{"compound": "(0001) surface of β-Si₃N₄ covered with NH₂ (6.0 nm⁻²) and NH (6.0 nm⁻²)", "system": "reaction N-GaEt2* + N2H4 → N-GaEt(NHNH2)* + C2H6 (co-reactant's ligand exchange; following N-H* + GaEt3 → N-GaEt2* + C2H6; the grafted Ga is bonded to one N and one NH2 of the surface), slab area 1.50 nm² per cell", "method": "transition-state theory on HSE06-D3(BJ)//r²SCAN+rVV10", "remark": "r2SCAN+rVV10 missed its lab check on barriers", "log10 of the rate constant of crossing the barrier in s⁻¹ (from the adsorbed state, 100 °C)": -8.9, "log10 of the rate constant of crossing the barrier in s⁻¹ (from the adsorbed state, 200 °C)": -4.2, "log10 of the rate constant of crossing the barrier in s⁻¹ (from the adsorbed state, 300 °C)": -1.1, "log10 of the rate constant of crossing the barrier in s⁻¹ (from the adsorbed state, 400 °C)": 1.0}
{"compound": "hydroxylated α-cristobalite SiO₂(101) with 4.9 single silanols per nm²", "system": "reaction O-SiHMe2* + O3 → O-SiMe2(OOOH)* (oxidant's insertion; following O-H* + SiH2Me2 → O-SiHMe2* + H2; the grafted Si is bonded to one O of the surface), periodic surface cell, 1.63 nm²", "method": "transition-state theory on ωB97M-V//r²SCAN+rVV10", "remark": "not checked against measurements; one determinant describes ozone poorly", "log10 of the rate constant of crossing the barrier in s⁻¹ (from the adsorbed state, 300 °C)": 8.2, "log10 of the rate constant of crossing the barrier in s⁻¹ (from the adsorbed state, 400 °C)": 8.8}